Computed values

Crystal, Case, Method, Remark, Result
amorphous MoO₃ with 4.1 OH/nm² (model of the native oxide on Mo), "reaction Ru(EtCp)2 → C14H17Ru* + H* (by C-H scission; Ru(EtCp)2 = bis(ethylcyclopentadienyl)ruthenium) at a full inhibitor layer of pyridine (bound by pyridine → C5H4N* + H*; 2.0 per nm²), 1.46 nm² supercell", r2SCAN+rVV10, "not checked against measurements; a higher saddle may lie on the way; a structure isn't fully relaxed; from a constrained structure, not a true saddle; its electronic state is in doubt; one patch of a glass that a learned potential made", "transition-state energy (relative to the separated reactants) 2.76 eV; activation barrier (from the adsorbed state) 3.73 eV; shift of the transition-state energy by the inhibitor (inhibited less uninhibited surface, each at its best site) 2.70 eV"
amorphous HfO₂ with 6.7 OH/nm², "reaction O-H* + HfCl4 → O-HfCl3* + HCl at a full inhibitor layer of 1,3-dimethylimidazol-2-ylidene (bound by IMe + H* → C5H9N2*; 0.8 per nm²), supercell area 1.19 nm², p_gas = 10 Pa", transition-state theory on r2SCAN+rVV10, "not checked against measurements; from a constrained structure, not a true saddle; one patch of a glass that a learned potential made; the products lie above the transition state; with estimated vibrations", Arrhenius activation energy of the reaction from the adsorbed state (250 °C) 1.41 eV; log10 of the prefactor of the reaction from the adsorbed state in s⁻¹ (250 °C) 13.1; log10 of the rate constant of the reaction from the adsorbed state in s⁻¹ (250 °C) -0.5; log10 of the reaction probability per collision (250 °C) 0.0
bare W(110), "reaction MoCl5 → MoCl4* + Cl* at a full inhibitor layer of phenylphosphonic acid (bound by PhPO3H2 → PC6H6O3* + ½ H2; 2.0 per nm²), 1.48 nm² cell", optB88-vdW//r2SCAN+rVV10, not checked against measurements, reaction energy (from the separated reactants to the adsorbed products) -1.96 eV
bare Ru(0001), "TiI4 adsorbed on a full inhibitor layer of butanethiol (bound by BuSH → C4H9S* + ½ H2; 5.7 per nm²), 1.57 nm² cell", transition-state theory on r2SCAN+rVV10, not checked against measurements; with estimated vibrations, Arrhenius activation energy of molecular desorption (400 °C) 0.69 eV; log10 of the prefactor of molecular desorption in s⁻¹ (400 °C) 17.4; log10 of the rate constant of molecular desorption in s⁻¹ (250 °C) 10.7; log10 of the rate constant of molecular desorption in s⁻¹ (400 °C) 12.2; log10 of the rate constant of molecular desorption in s⁻¹ (550 °C) 13.1
bare Cu(111), "reaction Cu(hfac)2 → Cu(hfac)* + hfac* (Cu(hfac)2 = bis(hexafluoroacetylacetonato)copper) at a full inhibitor layer of aniline (bound by aniline → C6H6N* + ½ H2; 5.4 per nm²), 1.48 nm² cell, gas at 10 Pa", transition-state theory on optB88-vdW//r2SCAN+rVV10, "not checked against measurements; a lower path may exist; an inhibitor lifts off the surface, over an unknown barrier; crowded by its periodic images; from a constrained structure, not a true saddle; includes a rearrangement of the surface; the final products' energy is unknown; the inhibitors move aside, over an unknown barrier; with estimated vibrations", "log10 of the net rate per site in s⁻¹, ignoring competing reactions (150 °C) -68.6; log10 of the net rate per site in s⁻¹, ignoring competing reactions (250 °C) -54.9; log10 of the net rate per site in s⁻¹, ignoring competing reactions (350 °C) -46.2"
amorphous InGaZnO₄ with 6.9 OH/nm², "reaction RuCp2 → Ru(C5H5)* + C5H5* (RuCp2 = bis(cyclopentadienyl)ruthenium), supercell area 1.16 nm², p_gas = 10 Pa", transition-state theory on HSE06-D3(BJ)//r2SCAN+rVV10, r2SCAN+rVV10 missed its lab check on sticking probabilities; one patch of a glass that a learned potential made; other bonds change too; the saddle may be that of another motion; the slab has a lower form; with estimated vibrations, log10 of the rate constant of the reaction from the adsorbed state in s⁻¹ (250 °C) -12.9
molybdenum (110) surface with an ordered (2×1) oxygen adlayer in three-fold hollows at half-monolayer coverage, "reaction MoCl5 → MoCl4* + Cl* at a full inhibitor layer of butanethiol (bound by BuSH → C4H9S* + ½ H2; 5.0 per nm²), less one molecule per cell,, 1.82 nm² supercell", r2SCAN+rVV10, "not checked against measurements; a product has no bond to the surface, and might desorb; the reference layer relaxed to a lower form", reaction energy (from the separated reactants to the adsorbed products) -1.75 eV
"amorphous Si3N4 with 4.3 NH2 and 4.3 NH per nm², carrying the product of N-H* + CoCp2 → N-Co(C5H5)* + CpH", "reaction Co(C5H5)* + H2 → CoH(C5H5)* + H* (with that H on an atom that held the fragment), 1.16 nm² cell", HSE06-D3(BJ)//r2SCAN+rVV10, not checked against measurements; a bond of the adsorbed molecule is much longer than in the gas; includes a rearrangement of the surface; its edge-sharing tetrahedra may be unusually reactive; one patch of a glass that a learned potential made; the precursor's own reaction is doubtful; the reference surface relaxed to a lower form; the slab has a lower form, activation barrier (from the adsorbed state) 0.67 eV
bare TiN(100) slab, "bis(ethylcyclopentadienyl)ruthenium adsorbed on a full inhibitor layer of phenylphosphonic acid (bound by PhPO3H2 → PC6H6O3* + ½ H2; 4.5 per nm²), supercell area 1.78 nm², p_gas = 10 Pa", transition-state theory on r2SCAN+rVV10, not checked against measurements; its electronic state is in doubt; with estimated vibrations, "log10 of the equilibrium fractional coverage by the intact molecule, ignoring reactions (250 °C) -8.1"
GaN(0001) with three OH and one H₂O per four surface Ga atoms, "tetrakis(dimethylamido)hafnium adsorbed, 1.05 nm² supercell", rev-vdW-DF2//r2SCAN+rVV10, "not checked against measurements; a lower, reacted state exists; the polar slab has an unscreened field; the slab has a lower form", molecular adsorption energy (negative if bound) -0.78 eV
amorphous Al₂O₃ with 7.2 OH/nm², "reaction SiMe2Cl2 → SiMe2Cl* + Cl* (with one of the surface's OH pulled off it and onto the Si in the product's settled form, so that the unit has no bond to the surface; SiMe2Cl2 = dichlorodimethylsilane), supercell area 1.11 nm², p_gas = 10 Pa", transition-state theory on rev-vdW-DF2//r2SCAN+rVV10, "this method missed its lab check on sticking probabilities; a lower path may exist; a product has no bond to the surface, and might desorb; one patch of a glass that a learned potential made; the product can fall back, so it assumes a further step that takes 1 s; the slab has a lower form; with estimated vibrations", "log10 of the net rate per site in s⁻¹, ignoring competing reactions (150 °C) -6.0; log10 of the net rate per site in s⁻¹, ignoring competing reactions (250 °C) -5.0; log10 of the net rate per site in s⁻¹, ignoring competing reactions (350 °C) -4.5; log10 of the net rate per site in s⁻¹, ignoring competing reactions (450 °C) -5.3"
"amorphous Ta2O5 with 4.7 OH per nm², carrying the product of Ru(PhEt)(Et-chd) → RuC8H12* + C8H10* (and then C8H10 leaves to the gas)", "reaction Ru(Et-chd)* + H2 → Ru(H2)* + Et-chd (with the co-reactant's H-H bond parted), 1.27 nm² supercell", rev-vdW-DF2//r2SCAN+rVV10, not checked against measurements; a barrierless path may exist; a higher saddle may lie on the way; a lower path may exist; one patch of a glass that a learned potential made; the precursor's own reaction is doubtful; the slab has a lower form, transition-state energy (relative to the separated reactants) 1.27 eV
dimerized Ge(100)-(2×1) surface saturated with one H atom per dimer atom, "aniline adsorbed, 1.28 nm² supercell", transition-state theory on r2SCAN+rVV10, not checked against measurements, log10 of the rate constant of molecular desorption in s⁻¹ (150 °C) 12.7
alpha-cristobalite SiO₂(101) with 4.9 surface hydroxyls per nm² present as single silanols, "reaction O-H* + Ru(tmm)(CO)3 → O-Ru(CO)3(tmm·H)* (Ru(tmm)(CO)3 = tricarbonyl(trimethylenemethane)ruthenium), 1.63 nm² supercell", HSE06-D3(BJ)//r2SCAN+rVV10, not checked against measurements, reaction energy (from the separated reactants to the adsorbed products) -0.65 eV
bare Ir(111) slab, "MoO2Cl2 adsorbed on a full inhibitor layer of (dimethylamino)trimethylsilane (bound by SiMe3(NMe2) → SiC5H14N* + ½ H2; 1.9 per nm²), less one molecule per cell,, supercell area 1.59 nm², p_gas = 10 Pa", transition-state theory on rev-vdW-DF2//r2SCAN+rVV10, not checked against measurements; with estimated vibrations, "log10 of the equilibrium fractional coverage by the intact molecule, ignoring reactions (400 °C) 0.0"
"(0001) surface of wurtzite CoO bearing 5.7 bridging OH groups per square nanometre, representing cobalt native oxide", "reaction O-H* + RuCpEt(CO)2 → O-RuEt(CO)2* + CpH (RuCpEt(CO)2 = dicarbonyl(cyclopentadienyl)(ethyl)ruthenium), 1.40 nm² supercell", r2SCAN+rVV10, this method missed its lab check on barriers, activation barrier (from the adsorbed state) 1.23 eV; transition-state energy (relative to the separated reactants) 0.35 eV